Within vdW-DF-cx, B₄Al₃NP₆ (R3m, No. 160) is found to have a calculated band gap of 0.00 eV.